Relaxed structures from a DFT study of these cases:
- an As vacancy with added H near the interface of Al2O3 on In-terminated InAs(001)
- an As vacancy near the interface of Al2O3 on In-terminated InAs(001)

They can include metastable forms and reference structures, such as a clean host or a free molecule. Learned potentials proposed many of the starting structures, and made any amorphous part.

A periodic cell (Al62As40H3In48O104, charge +1), relaxed in r2SCAN:
257
Lattice="12.2171 0 0 0 12.2171 0 -0.1269 -0.2775 28.9809" pbc="T T T"
In 3.289 5.429 0.005
O 10.126 10.038 0.006
In 2.696 0.171 0.319
In 11.934 9.035 0.434
In 8.949 6.12 0.521
In 6.302 8.724 0.483
In 6.169 2.955 0.568
In 9.198 11.861 0.606
As 1.39 4.174 1.427
As 4.441 7.301 1.627
As 1.456 10.56 1.748
As 10.734 1.324 1.895
As 4.416 1.48 1.852
As 10.648 7.401 2.025
As 7.402 10.588 1.966
As 7.554 4.55 2.084
In 0.093 5.802 3.19
In 2.998 8.951 3.169
In 9.165 2.922 3.341
In 2.872 3.009 3.309
In 9.058 9.018 3.344
In 0.038 12.048 3.413
In 5.917 12.147 3.411
In 5.915 6.019 3.45
As 10.714 4.436 4.84
As 1.505 7.431 4.779
As 4.464 10.471 4.823
As 1.495 1.413 4.916
As 7.575 1.402 4.86
As 4.418 4.441 4.924
As 7.528 7.529 4.903
As 10.626 10.534 4.861
In 9.104 5.951 6.315
In 12.127 8.931 6.303
In 6.03 2.918 6.379
In 12.154 2.926 6.401
In 6.033 9.049 6.415
In 9.079 12.042 6.37
In 3.032 12.052 6.35
In 2.963 6.003 6.452
As 1.491 10.473 7.83
As 4.527 1.361 7.919
As 10.567 1.417 7.901
As 7.579 4.447 7.888
As 10.608 7.446 7.904
As 1.439 4.438 7.962
As 4.552 7.497 7.954
As 7.546 10.577 7.96
In 0.253 0.131 9.119
In 3.018 2.922 9.433
In 8.982 8.897 9.396
In 3.068 9.074 9.439
In 9.067 2.953 9.473
In 6.051 5.921 9.47
In 12.08 5.908 9.48
In 6.043 12.113 9.512
H 11.021 11.266 10.137
As 1.516 7.467 10.815
As 1.468 1.423 11.014
As 7.548 1.468 11.03
As 4.54 4.372 10.996
As 7.539 7.43 11.038
As 4.503 10.609 11.037
As 10.566 4.4 11.081
As 10.388 10.318 11.161
In 2.961 5.942 12.394
In 0.121 8.961 12.405
In 6.002 8.996 12.525
In 2.99 -0.062 12.581
In 9.009 -0.08 12.559
In 12.07 2.826 12.591
In 9.099 5.985 12.639
In 6.015 2.918 12.662
As 4.359 7.497 13.93
As 10.839 7.507 13.907
As 1.439 4.427 13.969
As 1.406 10.6 14.003
As 7.45 10.642 13.987
As 10.639 1.229 14.203
As 4.456 1.403 14.23
As 7.455 4.542 14.211
In 9.207 9.151 15.178
In 8.767 2.612 15.396
In 3.177 3.299 15.548
In 0.009 5.941 15.536
H 8.242 7.696 15.613
In 2.915 9.136 15.555
In 5.718 6.01 15.665
In 11.981 11.689 15.771
In 5.86 11.893 15.751
O 7.194 1.337 16.015
O 4.72 10.093 16.131
O 10.999 9.898 16.269
O 4 5.017 16.529
O 10.877 5.101 16.736
O 6.396 7.563 16.919
O 1.385 6.717 16.989
O 3.787 7.701 17.14
O 1.194 0.066 17.229
Al 5.168 8.773 17.224
O 2.374 2.612 17.348
O 8.326 9.797 17.279
O 8.93 2.672 17.436
O 1.735 9.621 17.485
Al 3.029 6.112 17.613
O 9.743 7.713 17.588
Al 7.955 8.06 17.608
Al 9.788 5.935 17.733
Al 7.25 1.365 17.786
O 11.446 1.741 17.779
O 8.136 5.332 17.795
O 5.994 0.089 17.95
Al 0.919 1.673 17.94
Al 10.719 9.194 17.862
Al 1.309 8.07 18.14
Al 1.85 11.137 18.399
O 8.647 0.462 18.451
Al 8.668 10.956 18.541
Al 8.202 3.788 18.582
O 5.723 9.638 18.608
Al 9.975 1.75 18.718
O 6.709 2.798 18.74
O 10.43 10.673 18.805
O 11.983 8.461 18.923
O 3.421 11.466 18.927
Al 2.923 3.133 18.973
O 2.596 4.871 18.963
Al 5.098 11.24 19.012
O 2.427 7.352 19.299
O 7.564 7.7 19.329
O 5.505 5.136 19.438
O 10 5.871 19.478
O 1.58 2.123 19.6
O 9.191 3.041 19.868
Al 6.363 6.512 19.918
O 0.779 11.528 19.885
O 8.037 10.221 19.963
O 4.218 2.643 20.094
Al 5.782 3.548 20.059
Al 6.565 9.169 20.21
Al 11.187 11.517 20.164
O 10.608 0.943 20.312
O 0.222 6.189 20.334
O 5.258 7.837 20.35
Al 1.931 5.695 20.433
O 11.54 3.398 20.461
Al 11.124 5.045 20.533
Al 3.549 7.92 20.546
Al 11.632 7.831 20.58
Al 9.057 6.621 20.836
O 5.542 10.788 20.776
Al 0.818 2.798 21.043
O 9.889 8.166 20.957
O 2.968 9.428 21.237
O 7.456 6.083 21.258
Al 1.535 -0.056 21.421
Al 10.086 2.404 21.368
Al 8.925 9.742 21.442
O 3.086 6.518 21.502
O 10.606 10.539 21.534
O 3.291 0.089 21.625
O 6.687 3.594 21.583
O 1.707 4.229 21.575
O 5.919 1.094 21.662
Al 4.219 1.65 21.651
O 10.114 5.538 21.874
O 7.351 8.815 21.942
Al 4.083 10.655 21.939
O 0.303 8.284 21.973
O 0.829 1.404 22.108
O 8.274 11.18 22.349
Al 6.595 11.75 22.253
O 8.765 1.69 22.354
Al 1.661 9.344 22.521
O 0.843 10.941 22.473
Al 7.068 2.186 22.61
Al 7.082 5.158 22.729
O 3.822 2.711 22.941
O 10.993 2.985 22.917
O 5.274 5.181 22.997
Al 4.028 6.423 22.966
Al 11.42 10.775 23.108
O 4.823 7.936 23.155
O 5.361 10.945 23.183
Al 8.98 0.215 23.449
Al 1.499 4.583 23.357
O 0.13 5.623 23.409
Al 6.535 8.168 23.393
O 10.854 0.229 23.51
O 8.467 4.352 23.519
Al 10.443 4.978 23.588
O 3.018 10.403 23.603
Al 12.074 1.707 23.651
O 7.154 0.592 23.793
Al 0.019 7.438 23.797
Al 4.787 3.745 23.918
O 1.796 8.232 23.85
O 2.841 5.578 24.04
O 7.227 6.631 23.982
O 6.34 2.866 24.188
O 11.498 9.376 24.181
O 1.073 3.147 24.278
O 10.473 6.744 24.298
Al 4.262 11.329 24.456
O 8.943 11.352 24.946
O 6.579 9.092 24.974
O 4.493 0.707 25.065
Al 8.349 3.639 25.122
Al 2.69 9.178 25.07
O 0.651 0.9 25.234
Al 6.492 1.295 25.337
O 10.084 4.146 25.333
Al 7.499 10.482 25.535
O 4.511 4.532 25.552
Al 3.405 5.952 25.719
O 0.368 7.519 25.691
Al 7.339 6.419 25.773
O 3.587 7.751 25.776
O 4.221 10.166 25.787
O 8.181 2.02 25.898
Al 1.322 2.465 25.879
Al 12.005 9.276 25.901
Al 10.474 6.914 26.031
O 1.455 10.146 26.012
O 7.272 4.639 26.16
Al 5.22 8.443 26.181
O 6.46 11.749 26.226
O 11.406 10.922 26.412
Al 0.702 11.78 26.408
O 8.769 7.132 26.493
Al 9.726 11.188 26.538
Al 4.108 1.409 26.641
O 5.87 6.88 26.572
O 5.658 2.259 26.73
O 2.772 2.403 26.754
Al 5.681 4.062 26.771
Al 10.907 4.039 26.867
O 8.446 9.981 26.928
O 0.178 3.119 27.02
O 10.761 8.447 26.97
O 2.296 5.64 27.054
O 11.409 5.718 27.076
Al 5.124 10.99 27.119
Al 0.769 6.595 27.169
Al 8.74 1.792 27.597
O 4.057 -0.016 27.75
O 9.558 0.237 27.69
O 5.52 9.409 27.726
Al 9.108 8.584 27.765
O 10.056 2.917 27.947
O 0.97 0.354 27.993
H 9.086 5.039 28.029
O 5.035 4.266 28.404
O 0.99 7.576 28.547
O 7.573 1.537 28.848
In 11.932 2.025 28.794
O 8.029 7.739 28.938

A periodic cell (Al62As40H3In48O104, charge +1), relaxed in r2SCAN:
257
Lattice="12.2171 0 0 0 12.2171 0 -0.1269 -0.2775 28.9809" pbc="T T T"
In 3.293 5.423 0.004
O 10.123 10.032 0.016
In 2.696 0.158 0.318
In 11.935 9.028 0.429
In 8.946 6.105 0.505
In 6.304 8.718 0.483
In 6.176 2.941 0.559
In 9.188 11.86 0.603
As 1.395 4.162 1.422
As 4.446 7.293 1.629
As 1.457 10.548 1.75
As 4.424 1.465 1.839
As 10.734 1.314 1.894
As 10.652 7.374 2.006
As 7.402 10.577 1.973
As 7.557 4.538 2.079
In 0.093 5.785 3.189
In 3.004 8.941 3.173
In 9.171 2.915 3.338
In 2.888 2.998 3.292
In 9.068 8.992 3.324
In 5.921 6.008 3.449
In 0.029 12.032 3.409
In 5.897 12.126 3.413
As 7.557 1.402 4.844
As 1.506 7.414 4.77
As 4.446 10.466 4.844
As 1.518 1.393 4.889
As 4.42 4.43 4.921
As 10.715 4.422 4.852
As 7.53 7.522 4.901
As 10.632 10.494 4.851
In 9.136 5.978 6.317
In 12.167 8.926 6.321
In 9.007 11.972 6.307
In 0.015 2.944 6.371
In 6 2.884 6.383
In 2.963 5.993 6.448
In 6.031 9.041 6.418
In 2.994 12.032 6.388
As 10.811 1.141 7.705
As 4.501 1.354 7.93
As 7.525 4.498 7.854
As 4.535 7.5 7.95
As 10.611 7.47 7.911
As 1.47 10.473 7.871
As 1.448 4.44 7.981
As 7.538 10.558 7.977
H 9.956 1.995 8.641
In 3.042 9.061 9.437
In 2.985 2.889 9.461
In 12.086 5.937 9.469
In 6.022 5.977 9.494
In 9.077 8.986 9.451
In -0.004 11.949 9.466
In 6.012 12.097 9.503
In 8.714 3.283 9.802
As 1.502 7.471 10.848
As 1.417 1.371 10.974
As 4.537 4.361 10.998
As 7.583 7.467 11.027
As 10.609 10.524 10.963
As 4.483 10.6 11.043
As 7.501 1.408 11.105
As 10.611 4.436 11.136
In 2.966 5.945 12.401
In 0.039 9 12.367
In 6.021 9.009 12.519
In 9.14 12.088 12.513
In 2.957 -0.049 12.576
In 12.107 2.775 12.614
In 5.97 2.907 12.712
In 9.101 6.029 12.682
As 4.382 7.499 13.922
As 10.847 7.53 13.935
As 7.486 10.672 13.942
As 1.441 4.431 13.97
As 1.406 10.57 13.989
As 10.652 1.225 14.226
As 7.455 4.54 14.214
As 4.425 1.382 14.257
In 9.196 9.17 15.183
In 8.77 2.609 15.397
In 0.012 5.943 15.54
In 2.928 9.134 15.544
In 3.17 3.303 15.556
H 8.228 7.713 15.614
In 5.721 6.01 15.668
In 5.885 11.884 15.743
In 12.01 11.669 15.759
O 7.195 1.339 16.016
O 4.74 10.089 16.119
O 10.997 9.902 16.277
O 4.002 5.02 16.532
O 10.869 5.11 16.733
O 6.394 7.555 16.931
O 1.387 6.715 16.995
O 3.784 7.705 17.132
O 1.19 0.069 17.236
Al 5.17 8.772 17.224
O 8.305 9.809 17.274
O 2.373 2.615 17.355
O 8.927 2.673 17.438
O 1.739 9.625 17.485
Al 3.031 6.114 17.617
O 9.738 7.723 17.592
Al 7.952 8.069 17.611
Al 9.786 5.944 17.738
Al 7.253 1.365 17.788
O 11.449 1.764 17.789
O 8.136 5.336 17.808
O 6.005 0.082 17.95
Al 0.919 1.677 17.946
Al 10.73 9.193 17.866
Al 1.318 8.073 18.14
Al 1.853 11.14 18.402
O 8.653 0.464 18.453
Al 8.666 10.958 18.541
Al 8.202 3.788 18.587
O 5.714 9.633 18.614
Al 9.977 1.755 18.722
O 6.711 2.796 18.745
O 10.427 10.668 18.81
O 11.992 8.459 18.925
O 3.424 11.473 18.929
Al 2.926 3.132 18.979
O 2.601 4.87 18.967
Al 5.1 11.241 19.012
O 2.437 7.351 19.296
O 7.566 7.705 19.332
O 5.507 5.135 19.443
O 10.01 5.881 19.481
O 1.585 2.12 19.607
O 9.195 3.045 19.872
Al 6.369 6.511 19.916
O 0.78 11.527 19.889
O 8.036 10.222 19.963
O 4.221 2.642 20.099
Al 5.784 3.548 20.063
Al 6.566 9.168 20.212
Al 11.187 11.516 20.166
O 10.61 0.943 20.316
O 0.23 6.188 20.338
Al 1.937 5.692 20.437
O 5.263 7.833 20.358
O 11.544 3.398 20.469
Al 11.129 5.045 20.535
Al 3.554 7.92 20.548
Al 11.637 7.829 20.581
Al 9.063 6.622 20.84
O 5.544 10.789 20.778
Al 0.822 2.797 21.048
O 9.893 8.167 20.96
O 2.972 9.426 21.239
O 7.462 6.081 21.258
Al 1.536 -0.058 21.424
Al 10.09 2.405 21.372
Al 8.927 9.742 21.442
O 3.089 6.519 21.505
O 10.608 10.54 21.537
O 3.293 0.088 21.629
O 6.69 3.592 21.587
O 1.713 4.227 21.579
O 5.922 1.093 21.665
Al 4.221 1.648 21.654
O 10.119 5.537 21.876
O 7.354 8.816 21.944
Al 4.086 10.654 21.94
O 0.306 8.283 21.975
O 0.831 1.402 22.113
O 8.277 11.18 22.349
Al 6.597 11.748 22.253
O 8.769 1.689 22.357
Al 1.664 9.341 22.523
O 0.847 10.939 22.477
Al 7.071 2.184 22.613
Al 7.087 5.157 22.729
O 3.826 2.709 22.945
O 10.995 2.984 22.924
O 5.279 5.18 23
Al 4.033 6.422 22.968
Al 11.423 10.772 23.111
O 4.826 7.934 23.163
O 5.364 10.943 23.185
Al 8.983 0.213 23.449
Al 1.503 4.582 23.36
O 0.134 5.621 23.411
Al 6.539 8.167 23.394
O 10.857 0.227 23.514
O 8.471 4.351 23.52
Al 10.446 4.974 23.59
O 3.021 10.401 23.605
Al 12.076 1.705 23.655
O 7.158 0.59 23.796
Al 0.021 7.436 23.798
Al 4.792 3.744 23.92
O 1.798 8.23 23.853
O 2.845 5.576 24.041
O 7.233 6.63 23.982
O 6.345 2.864 24.193
O 11.5 9.373 24.184
O 1.077 3.145 24.281
O 10.476 6.74 24.301
Al 4.265 11.327 24.457
O 8.947 11.348 24.946
O 6.585 9.09 24.976
O 4.499 0.704 25.068
Al 8.351 3.636 25.123
Al 2.695 9.175 25.07
O 0.656 0.898 25.236
Al 6.496 1.292 25.339
O 10.086 4.143 25.336
Al 7.503 10.479 25.537
O 4.514 4.528 25.554
Al 3.409 5.95 25.721
O 0.369 7.514 25.693
Al 7.344 6.418 25.773
O 3.59 7.748 25.78
O 4.226 10.162 25.787
O 8.185 2.017 25.901
Al 1.327 2.463 25.881
Al 12.01 9.272 25.903
Al 10.479 6.912 26.034
O 1.46 10.142 26.014
O 7.274 4.637 26.159
Al 5.224 8.44 26.181
O 6.465 11.746 26.229
O 11.411 10.917 26.413
Al 0.706 11.777 26.408
O 8.773 7.132 26.494
Al 9.731 11.185 26.536
Al 4.111 1.406 26.644
O 5.874 6.877 26.572
O 5.662 2.255 26.736
O 2.775 2.399 26.758
Al 5.685 4.06 26.772
Al 10.91 4.036 26.869
O 8.452 9.98 26.931
O 0.181 3.116 27.021
O 10.766 8.444 26.977
O 2.299 5.634 27.054
O 11.411 5.714 27.081
Al 5.128 10.986 27.119
Al 0.773 6.59 27.171
Al 8.748 1.786 27.597
O 4.058 -0.021 27.749
O 9.57 0.233 27.689
O 5.524 9.405 27.727
Al 9.11 8.581 27.768
O 0.972 0.348 27.994
O 10.06 2.914 27.952
H 9.066 5.025 28.01
O 5.042 4.262 28.406
O 0.997 7.571 28.547
O 7.584 1.519 28.849
In 11.936 2.018 28.794
O 8.031 7.731 28.939

A periodic cell (Al62As40H3In48O104, charge +1), relaxed in r2SCAN:
257
Lattice="12.2171 0 0 0 12.2171 0 -0.1269 -0.2775 28.9809" pbc="T T T"
In 3.279 5.422 0.004
O 10.11 10.035 0.011
In 2.68 0.162 0.314
In 11.922 9.032 0.426
In 8.936 6.115 0.513
In 6.291 8.719 0.483
In 6.162 2.943 0.561
In 9.173 11.86 0.601
As 1.374 4.169 1.422
As 4.428 7.298 1.626
As 4.394 1.477 1.838
As 1.442 10.553 1.751
As 10.721 1.312 1.893
As 10.636 7.395 2.016
As 7.385 10.581 1.972
As 7.542 4.544 2.077
In 0.073 5.794 3.186
In 2.984 8.943 3.174
In 9.159 2.918 3.331
In 2.856 3.004 3.301
In 9.052 9.012 3.34
In 5.903 6.014 3.444
In 0.012 12.032 3.415
In 5.865 12.129 3.397
As 7.524 1.405 4.814
As 10.704 4.424 4.845
As 1.489 7.419 4.775
As 4.429 10.467 4.846
As 1.49 1.392 4.908
As 4.4 4.436 4.915
As 7.516 7.526 4.895
As 10.615 10.516 4.879
In 9.092 5.953 6.311
In 12.122 8.902 6.325
In 8.973 12.002 6.307
In -0.012 2.942 6.387
In 6.011 2.918 6.37
In 2.95 5.995 6.449
In 6.02 9.04 6.416
In 3.011 12.065 6.391
As 10.34 1.59 7.723
As 1.482 10.457 7.84
As 4.543 1.348 7.925
As 7.525 4.485 7.875
As 10.607 7.419 7.91
As 4.545 7.48 7.948
As 1.444 4.433 7.982
As 7.534 10.551 7.975
H 11.118 0.668 8.662
In 3.02 2.889 9.423
In 3.062 9.034 9.432
In 9.075 8.952 9.414
In 8.958 3.015 9.504
In 12.079 5.896 9.503
In 6.044 5.951 9.497
In 6.038 12.09 9.532
In 0.263 11.698 9.755
As 1.5 7.462 10.844
As 1.468 1.408 11.014
As 4.536 4.357 10.996
As 7.584 7.464 11.023
As 10.574 10.474 10.999
As 4.48 10.593 11.044
As 7.545 1.441 11.052
As 10.563 4.374 11.088
In 2.965 5.936 12.4
In 0.038 8.95 12.404
In 9.108 -0.106 12.507
In 6.02 8.999 12.517
In 2.995 -0.051 12.614
In 12.074 2.797 12.611
In 9.098 5.978 12.635
In 6.013 2.905 12.671
As 4.382 7.49 13.922
As 10.824 7.479 13.935
As 7.49 10.659 13.94
As 1.445 4.416 13.97
As 1.406 10.564 13.986
As 10.65 1.215 14.22
As 7.458 4.531 14.21
As 4.472 1.393 14.255
In 9.198 9.151 15.175
In 8.772 2.601 15.396
In 0.013 5.92 15.546
In 2.926 9.126 15.544
In 3.181 3.292 15.553
H 8.22 7.707 15.613
In 5.724 6.001 15.666
In 5.894 11.87 15.745
In 12.006 11.661 15.757
O 7.203 1.325 16.016
O 4.738 10.082 16.117
O 10.994 9.891 16.268
O 4.001 5.014 16.53
O 10.875 5.096 16.749
O 6.39 7.548 16.932
O 1.385 6.71 16.991
O 3.78 7.701 17.133
O 1.188 0.064 17.232
Al 5.167 8.766 17.224
O 8.305 9.802 17.273
O 2.373 2.609 17.35
O 8.926 2.669 17.437
O 1.735 9.62 17.483
Al 3.029 6.108 17.613
O 9.735 7.716 17.588
Al 7.948 8.063 17.609
Al 9.784 5.937 17.738
Al 7.253 1.36 17.789
O 11.447 1.757 17.787
O 8.133 5.331 17.802
O 6.005 0.076 17.949
Al 0.917 1.672 17.941
Al 10.724 9.188 17.861
Al 1.313 8.068 18.137
Al 1.849 11.135 18.4
O 8.651 0.46 18.455
Al 8.663 10.954 18.539
Al 8.199 3.784 18.584
O 5.711 9.629 18.612
Al 9.975 1.751 18.721
O 6.707 2.792 18.742
O 10.425 10.665 18.804
O 11.985 8.454 18.92
O 3.421 11.469 18.925
Al 2.922 3.129 18.975
O 2.597 4.867 18.964
Al 5.097 11.237 19.01
O 2.43 7.348 19.296
O 7.562 7.701 19.331
O 5.503 5.131 19.438
O 10.002 5.878 19.482
O 1.58 2.119 19.602
O 9.19 3.042 19.87
Al 6.363 6.508 19.915
O 0.776 11.524 19.886
O 8.031 10.219 19.961
O 4.217 2.639 20.095
Al 5.78 3.544 20.06
Al 6.561 9.165 20.211
Al 11.182 11.514 20.162
O 10.607 0.94 20.314
O 0.222 6.184 20.336
Al 1.93 5.69 20.433
O 5.257 7.83 20.354
O 11.537 3.396 20.47
Al 11.121 5.042 20.535
Al 3.548 7.917 20.546
Al 11.63 7.826 20.577
Al 9.055 6.619 20.841
O 5.538 10.786 20.776
Al 0.818 2.795 21.044
O 9.887 8.165 20.959
O 2.965 9.424 21.236
O 7.454 6.079 21.258
Al 1.529 -0.059 21.422
Al 10.084 2.402 21.371
Al 8.921 9.74 21.441
O 3.082 6.516 21.503
O 10.601 10.538 21.532
O 3.286 0.086 21.625
O 6.683 3.59 21.585
O 1.707 4.226 21.576
O 5.915 1.091 21.663
Al 4.215 1.646 21.651
O 10.111 5.533 21.876
O 7.348 8.813 21.943
Al 4.078 10.652 21.938
O 0.298 8.281 21.971
O 0.824 1.402 22.11
O 8.269 11.177 22.349
Al 6.59 11.746 22.252
O 8.761 1.687 22.354
Al 1.655 9.34 22.519
O 0.839 10.937 22.474
Al 7.064 2.183 22.612
Al 7.078 5.154 22.728
O 3.818 2.707 22.942
O 10.985 2.983 22.925
O 5.27 5.178 22.999
Al 4.025 6.42 22.966
Al 11.415 10.771 23.107
O 4.818 7.933 23.159
O 5.356 10.943 23.184
Al 8.975 0.212 23.448
Al 1.496 4.581 23.357
O 0.126 5.62 23.41
Al 6.531 8.165 23.392
O 10.849 0.226 23.51
O 8.46 4.347 23.52
Al 10.439 4.971 23.589
O 3.012 10.4 23.602
Al 12.068 1.704 23.653
O 7.15 0.589 23.794
Al 0.012 7.435 23.796
Al 4.782 3.741 23.918
O 1.788 8.23 23.85
O 2.837 5.576 24.04
O 7.224 6.628 23.981
O 6.334 2.862 24.191
O 11.49 9.372 24.18
O 1.069 3.145 24.279
O 10.467 6.738 24.3
Al 4.256 11.327 24.455
O 8.937 11.349 24.945
O 6.574 9.089 24.974
O 4.488 0.704 25.067
Al 8.341 3.635 25.124
Al 2.684 9.176 25.068
O 0.645 0.898 25.233
Al 6.485 1.292 25.338
O 10.075 4.143 25.337
Al 7.492 10.48 25.533
O 4.502 4.526 25.552
Al 3.4 5.95 25.72
O 0.36 7.516 25.691
Al 7.333 6.416 25.772
O 3.579 7.749 25.777
O 4.215 10.162 25.785
O 8.173 2.017 25.902
Al 1.315 2.463 25.881
Al 11.998 9.272 25.899
Al 10.468 6.911 26.032
O 1.448 10.144 26.01
O 7.264 4.636 26.16
Al 5.213 8.44 26.178
O 6.454 11.746 26.227
O 11.398 10.917 26.41
Al 0.694 11.777 26.405
O 8.762 7.131 26.492
Al 9.719 11.185 26.537
Al 4.1 1.405 26.643
O 5.86 6.876 26.567
O 5.651 2.254 26.736
O 2.763 2.397 26.758
Al 5.673 4.059 26.771
Al 10.899 4.037 26.871
O 8.439 9.98 26.927
O 0.169 3.115 27.021
O 10.754 8.444 26.974
O 2.289 5.636 27.053
O 11.402 5.715 27.078
Al 5.117 10.986 27.118
Al 0.763 6.592 27.169
Al 8.734 1.788 27.598
O 4.048 -0.022 27.749
O 9.556 0.234 27.689
O 5.513 9.405 27.725
Al 9.098 8.582 27.765
O 0.957 0.348 27.991
O 10.047 2.915 27.952
H 9.075 5.037 28.02
O 5.028 4.262 28.405
O 0.983 7.573 28.547
In 11.922 2.018 28.794
O 7.57 1.52 28.852
O 8.016 7.734 28.935
